{"formula": "CuBO₂", "sg": "I4̄2d", "xc": "r2SCAN", "maximum Pockels coefficient r_max [pm/V]": 4.36, "maximum electro-optic figure of merit n³r [pm/V]": 38.9, "maximum electro-optic figure of merit n³r/ε (ε along the field) [pm/V]": 3.48}
{"formula": "Sm₃CuSnS₇", "sg": "P6₃", "xc": "r2SCAN", "maximum Pockels coefficient r_max [pm/V]": 1.81, "maximum electro-optic figure of merit n³r [pm/V]": 33.1, "maximum electro-optic figure of merit n³r/ε (ε along the field) [pm/V]": 2.25}
{"formula": "WOF4", "sg": "I4", "xc": "r2SCAN and r2SCAN+rVV10", "maximum Pockels coefficient r_max [pm/V]": 9.41, "maximum electro-optic figure of merit n³r [pm/V]": 51.5, "maximum electro-optic figure of merit n³r/ε (ε along the field) [pm/V]": 9.16}
{"formula": "ZnHfN2", "sg": "P3m1", "xc": "r2SCAN", "maximum Pockels coefficient r_max [pm/V]": 3.21, "maximum electro-optic figure of merit n³r [pm/V]": 67.3, "maximum electro-optic figure of merit n³r/ε (ε along the field) [pm/V]": 1.83}
{"formula": "LiGaGe-type lithium zinc antimonide", "xc": "r2SCAN", "maximum Pockels coefficient r_max [pm/V]": 6.81, "maximum electro-optic figure of merit n³r [pm/V]": 405, "maximum electro-optic figure of merit n³r/ε (ε along the field) [pm/V]": 13.4}
{"formula": "YAlSe3", "sg": "Pm", "xc": "r2SCAN and r2SCAN+rVV10", "maximum Pockels coefficient r_max [pm/V]": 3.69, "maximum electro-optic figure of merit n³r [pm/V]": 43.5, "maximum electro-optic figure of merit n³r/ε (ε along the field) [pm/V]": 3.42}
{"formula": "Mg2ZrSnO6", "sg": "R3", "xc": "r2SCAN", "maximum Pockels coefficient r_max [pm/V]": 3.83, "maximum electro-optic figure of merit n³r [pm/V]": 28.2, "maximum electro-optic figure of merit n³r/ε (ε along the field) [pm/V]": 1.78}
{"formula": "SrScSi₄N₇", "sg": "P6₃mc", "xc": "r2SCAN", "maximum Pockels coefficient r_max [pm/V]": 1.19, "maximum electro-optic figure of merit n³r [pm/V]": 13.0, "maximum electro-optic figure of merit n³r/ε (ε along the field) [pm/V]": 0.95}